Calculated properties

| compound | system | functional | remark | result |
|---|---|---|---|---|
| bare tungsten(110) | tetrakis(dimethylamido)hafnium adsorbed on a full inhibitor layer of (3-aminopropyl)triethoxysilane (bound by APTES → SiC7H18NO2* + C2H5O*; 1.3 per nm²), less one molecule per cell,, slab cell with a surface area of 1.48 nm² | rev-vdW-DF2//r2SCAN+rVV10 | not checked against measurements; the inhibitors move aside, over an unknown barrier | energy of molecular adsorption, with negative values meaning bound -2.02 eV |
| hydroxylated α-cristobalite SiO2(101) (4.9 single silanols/nm²) | reaction O-H* + Mo(PhEt)2 → O-Mo(PhEt)(PhEt·H)* (Mo(PhEt)2 = bis(ethylbenzene)molybdenum), 10 Pa gas pressure, 1.63 nm² cell | transition-state theory on HSE06-D3(BJ)//r2SCAN+rVV10 | r2SCAN+rVV10 missed its lab check on sticking probabilities; a lower path may exist; the product can fall back, so it assumes a further step that takes 1 s | log₁₀ of the net reaction rate per surface site (s⁻¹) at 150 °C, side reactions ignored -10.8; log₁₀ of the net reaction rate per surface site (s⁻¹) at 250 °C, side reactions ignored -11.7; log₁₀ of the net reaction rate per surface site (s⁻¹) at 350 °C, side reactions ignored -12.4; log₁₀ of the net reaction rate per surface site (s⁻¹) at 450 °C, side reactions ignored -12.8 |
| bare ruthenium(0001) | reaction Ru(tmm)(CO)3 → Ru(tmm)(CO)2* + CO* (Ru(tmm)(CO)3 = tricarbonyl(trimethylenemethane)ruthenium) at a full inhibitor layer of 1,3-diisopropylimidazol-2-ylidene (bound by IiPr → C9H15N2* + ½ H2; 1.9 per nm²), less one molecule per cell,, 10 Pa gas pressure, 1.57 nm² cell | transition-state theory on rev-vdW-DF2//r2SCAN+rVV10 | not checked against measurements; a higher saddle may lie on the way; the product can fall back, so it assumes a further step that takes 1 s; with estimated vibrations | log₁₀ of the net reaction rate per surface site (s⁻¹) at 150 °C, side reactions ignored 3.1; log₁₀ of the net reaction rate per surface site (s⁻¹) at 250 °C, side reactions ignored 2.5; log₁₀ of the net reaction rate per surface site (s⁻¹) at 350 °C, side reactions ignored 2.1 |
| surface-chlorinated (-111)-oriented monoclinic HfO2 carrying 2.3 terminally bound and 6.9 bridge-bonded Cl per nm² | tetrakis(dimethylamido)hafnium adsorbed, 10 Pa gas pressure, 1.31 nm² cell | transition-state theory on optB88-vdW//r2SCAN+rVV10 | not checked against measurements; includes the strain of a crowded layer | common logarithm of the fraction of sites occupied by the intact molecule at equilibrium at 250 °C, disregarding reactions -7.3 |